Calculated properties

1. LiNi [Pm-3m]: PBE mass per unit volume 4.856 g/cm³, mean nearest-neighbour distance 2.443 angstrom, lattice parameter a 2.821 angstrom, average of the 8 shortest interatomic distances from the Ni site 2.443 angstrom
2. Co2GeSi [P21/c]: LDA computed energy gap 0.00 eV